Calculated properties

With HSE06 ΔSCF on r²SCAN+rVV10 geometries, we obtain for a C atom (bonded to 2 H, C and Al; one of 3 alike) of intact adsorbed AlEt3 on dried a-SiO₂ slab with a free OH coverage of 1.4 nm⁻² and strained Si exposed at the surface (θ = 0.69 nm⁻²) (remark: its lab check passed, but had no case like this; one small patch, and a learned potential made the glass; the surface is metastable, as it has a lower form; at best metastable, as a reacted form is lower) a C 1s core-level binding energy (CLBE, from the surface's pre-adsorption vacuum level, aligned to one measured peak) of 288.25 eV.
Calculations on a C atom (bonded to 3 H and B) of intact adsorbed BMe3 on clean NiSi(010) (Pnma setting, b the shortest axis) (θ = 0.89 nm⁻²) with RPBE ΔSCF on r²SCAN+rVV10 geometries (remark: its lab check passed, but had no case like this; the thin slab distorts; the surface is metastable, as it has a lower form) yield a BE(C 1s) relative to the Fermi edge with single-line experimental calibration of 283.72 eV.
With HSE06 ΔSCF on r²SCAN+rVV10 geometries, we obtain for a C atom (in a molecule with no bond to the surface; bonded to 3 H and C; one of 2 alike) of intact adsorbed SiMe3(NEt2) on amorphous Al2O3 with 7.2 OH per nm² (coverage 0.90 per nm²) (remark: its lab check passed, but had no case like this; one small patch, and a learned potential made the glass; the surface is metastable, as it has a lower form) a C 1s core-level binding energy (CLBE, from the surface's pre-adsorption vacuum level, aligned to one measured peak) of 289.83 eV.
Calculations on a C atom (in C5H2F6O2; bonded to O and 2 C, and to Si of the surface) of reacted hexafluoroacetylacetone (enol) (inserted into a surface Si-Si bond) on F/Si(100)-(2×1) (1 ML, one F per dimer atom) (θ = 0.85 nm⁻²) with r²SCAN ΔSCF on r²SCAN+rVV10 geometries (remark: its lab check passed, but had no case like this; other products may be lower) yield a C 1s core-level binding energy (CLBE, from the surface's pre-adsorption vacuum level, aligned to one measured peak) of 292.81 eV.